Q: What does r²SCAN give for the Ca-B pair (Ca_Ga–B_Ga) in wurtzite gallium(III) nitride (charge 0, Cs symmetry, local vibrational mode: the 3rd highest of 9, mostly of atoms other than the defect's B)?
A: The share of the mode's kinetic energy (on an N 1.54 Å from the defect's B, the higher in share of 2 such) is 0.34, the share of the mode's kinetic energy (on an N 1.54 Å from the defect's B, the lower in share of 2 such) is 0.33, the share of the mode's kinetic energy (on an N 1.44 Å from the defect's B) is 0.21 and the share of the mode's kinetic energy (on the defect's B) is 0.07.

Task: estimate the r²SCAN result for the Ti-Si pair (Ti_Hf–Si_Hf) in monoclinic hafnium dioxide (P21/c) (charge -1, C1 symmetry, local vibrational mode: the 3rd highest of 3, mainly a stretch of O-Si) (remark: may lie within the host's longitudinal optical band).
Answer: share of the mode's kinetic energy (on an O 1.66 Å from the defect's Si) 0.45, share of the mode's kinetic energy (on the defect's Si) 0.26, share of the mode's kinetic energy (on an O 1.64 Å from the defect's Si) 0.10, share of the mode's kinetic energy (on an O 1.73 Å from the defect's Si) 0.05 and share of the mode's kinetic energy (on an O 1.65 Å from the defect's Si) 0.04